At the r2SCAN+rVV10 with HSE06 band edges level, a bilayer with MoTe2 on top of BiClTe shows a conduction band step from the bottom layer to the top layer of 0.707 eV.
According to r2SCAN+rVV10 with HSE06 band edges, a bilayer with CH on top of MoxW1−xSe2 (x = 0.75) has a conduction band step from the bottom layer to the top layer of 2.68 eV.
According to r2SCAN+rVV10 with HSE06 band edges, a bilayer with MoSeS on top of HfNCl has a conduction band step from the bottom layer to the top layer of -0.269 eV.
According to r2SCAN+rVV10 with HSE06 band edges, a bilayer with arsenene on top of Bi2Te2Se has a conduction band step from the bottom layer to the top layer of 1.39 eV.
According to r2SCAN+rVV10 with HSE06 band edges, a bilayer with CaFI on top of HfSSe has a conduction band step from the bottom layer to the top layer of 3.02 eV.
At the r2SCAN+rVV10 with HSE06 band edges level, a bilayer with CdBr2 on top of WSi2N4 shows a conduction band step from the bottom layer to the top layer of -0.598 eV.
According to r2SCAN+rVV10 with HSE06 band edges, a bilayer with MoS2 on top of BiOBr has a conduction band step from the bottom layer to the top layer of 0.829 eV.
At the r2SCAN+rVV10 with HSE06 band edges level, a bilayer with ZrSe2 on top of ZrS2 shows a conduction band step from the bottom layer to the top layer of 0.0824 eV.
According to r2SCAN+rVV10 with HSE06 band edges, PtTe2 on GeSe has a conduction band step from the bottom layer to the top layer of -0.727 eV.
According to r2SCAN+rVV10 with HSE06 band edges, a bilayer with MgAl2S4 on top of MoTeS has a conduction band step from the bottom layer to the top layer of 1.79 eV.
According to r2SCAN+rVV10 with HSE06 band edges, a bilayer with arsenene on top of GeH has a conduction band step from the bottom layer to the top layer of -0.402 eV.
At the r2SCAN+rVV10 with HSE06 band edges level, a bilayer with PbI2 on top of GeBi2Te4 shows a conduction band step from the bottom layer to the top layer of 0.431 eV.
At the r2SCAN+rVV10 with HSE06 band edges level, CdCl2 on SbI3 shows a conduction band step from the bottom layer to the top layer of 0.483 eV.
According to r2SCAN+rVV10 with HSE06 band edges, a bilayer with PtTe2 on top of MgAl2S4 has a conduction band step from the bottom layer to the top layer of -0.894 eV.
According to r2SCAN+rVV10 with HSE06 band edges, a bilayer with InSe on top of PtSeS has a conduction band step from the bottom layer to the top layer of 0.582 eV.
According to r2SCAN+rVV10 with HSE06 band edges, a bilayer with antimonene on top of SnS2 (remark: unreliable, as it has next to no gap) has a conduction band step from the bottom layer to the top layer of 1.44 eV.
According to r2SCAN+rVV10 with HSE06 band edges, a bilayer with InOBr on top of WS2 has a conduction band step from the bottom layer to the top layer of -0.467 eV.
At the r2SCAN+rVV10 with HSE06 band edges level, PtSe2 on CdPSe3 shows a conduction band step from the bottom layer to the top layer of -0.203 eV.
According to r2SCAN+rVV10 with HSE06 band edges, a bilayer with GaS on top of MoxW1−xSe2 (x = 0.5) has a conduction band step from the bottom layer to the top layer of 0.164 eV.
At the r2SCAN+rVV10 with HSE06 band edges level, a bilayer with WSeS on top of HfS3 shows a conduction band step from the bottom layer to the top layer of 0.599 eV.
According to r2SCAN+rVV10 with HSE06 band edges, a bilayer with GaSe on top of MoxW1−xSe2 (x = 0.75) has a conduction band step from the bottom layer to the top layer of 0.371 eV.
At the r2SCAN+rVV10 with HSE06 band edges level, WSeS on MoTeS shows a conduction band step from the bottom layer to the top layer of 0.726 eV.
At the r2SCAN+rVV10 with HSE06 band edges level, a bilayer with In2Se3-tet on top of HgI2 shows a conduction band step from the bottom layer to the top layer of -0.103 eV.
At the r2SCAN+rVV10 with HSE06 band edges level, BN on Bi2Te2Se shows a conduction band step from the bottom layer to the top layer of 3.84 eV.